Calculated properties

compound; symmetry; system; method; remark; result
the reaction Ir(CH2CHCH2)(CO)3* + H* → Ir(CO)3* + CH3CHCH2* on Ir(211) precovered with 5.5 H per nm²; -; 1.82 nm² cell; harmonic transition-state theory on optB88-vdW//rev-vdW-DF2; "the same calculation in rev-vdW-DF2 missed its lab check on clean surfaces' barriers; an adsorbed state may be short-lived; it may split as it lands; only an estimate, as no saddle converged; may be too fast, as any rise to the separated fragments isn't counted"; "log10 of the forward reaction rate per site in s⁻¹ at unit coverages and 200 °C 5.9; log10 of the forward reaction rate per site in s⁻¹ at unit coverages and 300 °C 7.0; log10 of the forward reaction rate per site in s⁻¹ at unit coverages and 400 °C 7.8"
interstitial Cl in amorphous In-Zn-O with an In/Zn atomic ratio of 1/5; -; mean over sites; DD-PBE0; "a learned potential made the glass; not checked against measurements; a lower hop is often missed; one hop doesn't show how mobile it is"; lowest Em for one Cl hop, q = -1 1.43 eV
Ti2CN; I41/amd, #141; nickel replacing titanium (NiTi), an ordered alloy; r²SCAN; -; "QTAIM atomic charge q(Ni) 0.93 e; local magnetic moment on Ni 1.33 μ_B; V_rel -0.7 Å^3; minimum Ni-C distance 2.09 angstrom; minimum Ni-N distance 2.19 angstrom"
hydrogen-passivated Si(100)-2×1 surface with one hydrogen atom on each dimer atom; -; "etch step H2O2(g) → H2O (near the surface, with no covalent bond to it) + O (on the site's neighbour Si and a further Si), with the surface's Si-Si parted (the first reaction of H2O2 near the C-Si back bond of (*Si)2(*SiH)CH; C in place of the reacting Si atom), 1.18 nm² cell"; r2SCAN+rVV10; not checked against measurements; "energy of adsorption before reaction (negative = favourable) -0.40 eV; reaction energy from separated reactants to product -5.64 eV"
amorphous In-Ga-Zn-O (In:Ga:Zn = 1:3:6); -; "H atom (of a hydroxyl; nearest O at 0.974 and 1.82 Å; its O has Zn at 1.95 Å (which has 4 O), Zn at 2.02 Å (4 O), Zn at 2.30 Å (5 O)) at interstitial H (charge -1; as a hydroxyl; nearest metals Zn at 2.6 Å, Zn at 2.6 Å, Zn at 2.6 Å, Ga at 2.7 Å and Zn at 2.7 Å)"; HSE06 on r2SCAN geometries; "such values missed their lab check, which had only other elements; a learned potential made the glass; metals trap two of the electrons, and in HSE06 such forms are almost never as stable as charge +1; includes a lasting rearrangement of the glass"; "NQCC C_Q for ²H 0.260 MHz; electric field gradient asymmetry parameter 0.06"
C54-TiSi2(001), restructured from the clean surface, after adsorbing 5.1 S per nm²; -; reaction H2S(g) → S(surface) + H2(g), 1.57 nm² cell; RPBE//r2SCAN+rVV10; "not checked against measurements; a rebuilt layer, which a real surface needn't reach"; cumulative average reaction energy up to this coverage, starting from zero -1.50 eV
amorphous Ga-Zn oxide (Ga:Zn = 5:1); -; "Ga atom (neighbours O at 1.82, 1.86, 1.90 and 1.94 Å; nearest metal Ga at 2.94 Å; 2.2 Å from the defect) at an O vacancy (charge +2; the missing O was bonded to 3 Ga; nearest metals Ga at 2.2 Å, Ga at 2.3 Å, Ga at 2.4 Å, Ga at 2.9 Å and Ga at 3.3 Å)"; LAK ΔSCF on r2SCAN geometries; "not checked against measurements; a learned potential made the glass; without the cell's charged background, about 0.2 eV higher per unit of positive charge"; Ga 2p chemical shift in binding energy, referenced to the average of all Ga sites in the defect-free film 0.50 eV
isolated slab with 7 metal-atom layers built from bulk antipolar Pbca HfO2 in the (100) orientation; -; indexed on a 10.0 × 5.2 × 5.0 Å cell, bare; r2SCAN+rVV10; not checked against measurements; "mean bond length of oxygen with 4 cation neighbours on the face of lower vacuum level E_vac 2.21 angstrom; average Bader charge of 4-fold cation-coordinated oxygen at the lower-vacuum-level surface -1.36 e"
reaction Ni(iPr-amd)2* → Ni(iPr-amd)* + iPr-amd* on Ni/Si-terminated NiSi(111) precovered with 1.3 N(CH3)2 per nm²; -; 1.54 nm² cell, iPr-amd: N,N'-diisopropylacetamidinate; rev-vdW-DF2; "this method missed its lab check on clean surfaces' barriers; the surface itself rearranges; the layer rearranges into a higher form than its reference, and a lower one may exist; DFT didn't follow the whole path"; apparent activation barrier, referenced to the gas-phase reactant -2.34 eV
the gas-phase oxidative addition Ir(hfac)(CO)2 + NH3 → IrH(hfac)(NH2)(CO)2; -; hfac: hexafluoroacetylacetonate; transition-state theory with Eckart tunneling on r2SCAN-D4//ωB97X-D3(BJ); "the same calculation in ωB97M-V missed its lab check on rates; may be far slower at low pressure"; "log10(k∞/cm³ molecule⁻¹ s⁻¹) at 100 °C -29.9; log10(k∞/cm³ molecule⁻¹ s⁻¹) at 200 °C -26.4; log10(k∞/cm³ molecule⁻¹ s⁻¹) at 300 °C -24.0; log10(k∞/cm³ molecule⁻¹ s⁻¹) at 400 °C -22.3"
reaction Ru(Me-amd)2(CO)2* → Ru(Me-amd)2(CO)* + CO* on Ru(0001) precovered with 5.0 CH3 per nm²; -; 1.59 nm² cell, Me-amd: N,N'-dimethylacetamidinate; rev-vdW-DF2; "this method missed its lab check on clean surfaces' barriers; any barrier to entering the layer is left out"; apparent activation barrier, referenced to the gas-phase reactant -1.52 eV
hafnon (HfSiO4); -; vacancy–titanium defect pair (VSi–TiHf), charge -1, spin 1/2, about C2v symmetry, nucleus: Ti with 6 O at 1.75 to 2.37 Å, part of the defect, 3.43 Å from the atom with the most spin; PBEsol on HSE06 geometries; transition-metal guests' couplings missed their lab check; "⁴⁷Ti isotropic hyperfine coupling constant 0.13 MHz; dipolar hyperfine constant T for ⁴⁷Ti (A∥ = a_iso + 2T) -0.06 MHz"
wurtzite GaN; -; iron–calcium defect pair (FeGa–CaGa), charge 0, spin 2, about Cs symmetry, nucleus: Ga with 4 N at 1.94 to 1.97 Å, 3.16 Å from the atom with the most spin, mean of 2 alike; HSE; the isotropic part lacks core polarization; "isotropic hf interaction constant a of ⁶⁹Ga 10.1 MHz; ⁶⁹Ga anisotropic hyperfine parameter b (A∥ = a + 2b) 1.19 MHz"
anatase TiO2; I41/amd; Mn on Ti's site, net spin 3 μB at charge 0 and 4 μB at charge -1; r²SCAN; this method missed its lab check; "acceptor ionization energy (1-/0) 2.13 eV; Ec − ε(1-/0) 0.40 eV"
amorphous In-Ga-Zn-O (In:Ga:Zn = 4:1:1); -; "O atom (bonded to 3 In and 1 Ga; 2.53 Å from the defect) at an O vacancy (charge +2; the missing O was bonded to 2 In, 1 Ga and 1 Zn; nearest metals Zn at 2.2 Å, Ga at 2.3 Å, In at 2.5 Å, In at 2.5 Å and Ga at 3.2 Å)"; LAK on r2SCAN geometries; "such values missed their lab check; a learned potential made the glass; includes a lasting rearrangement of the glass"; ¹⁷O QCC (C_Q) 2.54 MHz
amorphous ternary oxide containing indium and gallium in a mole ratio of 2 to 1; -; "O atom (bonded to 4 In; 3.89 Å from the defect) at interstitial H (charge +1; as a hydroxyl; nearest metals In at 2.6 Å, In at 2.6 Å, In at 2.8 Å, Ga at 2.8 Å and Ga at 3.0 Å)"; r²SCAN; "not checked against measurements; a learned potential made the glass; without the cell's charged background, about 0.2 eV higher per unit of positive charge; with the core hole its sign may differ"; "O 1s binding energy shift without final-state effects, relative to the O average in the defect-free film 0.62 eV; initial-state O 1s core-level binding energy shift relative to the same atom in the defect-free structure 0.04 eV"